Simulation summary

Q: What does HSE06 (partly with r2SCAN force constants) + T-matrix and Boltzmann transport give for the Ir_Si defect in beta-silicon nitride (defects of charge +1 at 1×10²⁰ cm⁻³, no scattering by free electrons or holes, mean over crystal directions) (remark: the same calculation in r2SCAN missed its lab check on dopants that give free carriers; the defect's scattering is probably a little low; this method makes the pure crystal's conductivity far too high)?
A: The additional thermal resistivity at 300 K is 14 m K/kW.